Simulation summary

| Compound | Space group | System | Theory | Result |
|---|---|---|---|---|
| Y2Fe3Al | P63/mmc | - | r²SCAN | net magnetic moment 0.97 μB/atom |
| BaTl2S2 | R-3m | - | HSE | theoretical widest gap near the Fermi level 2.288 eV; theoretical gap between filled and empty levels 2.288 eV |
| KRbAg2O4 | Amm2 | - | r²SCAN | bulk modulus 33 GPa |
| Hf3TaRh2 | P4/mmm | (110) surface, 6.9 Å film | r2SCAN+SOC | density of states within about 0.2 eV of the Fermi level 0.781 states/eV per atom |
| Sc4Rh2CoPd | R-3m | (10-10) surface plane, 6.5 Å thick | PET-OMat-S (machine-learned potential) | surface energy 1.54 J/m2 |
| PuSb | Fm-3m | W substituting for Pu, 25% W | HSE | density of states within about 0.4 eV of the Fermi level 0.317 states/eV per atom; spin polarisation near the Fermi level 77.89 %; net spin moment of the cell 17.98 μB; largest spin moment on one atom 4.841 μB |
| V2W3C2N3 | P3m1 | Sb substituting for W (site 3 of 3), 1 in 12 | HSE | substitution energy 6.37 eV |
| ScGaO3 | P63/mmc | (10-10) surface, 11.4 Å film | HSE | theoretical smallest direct gap 3.153 eV |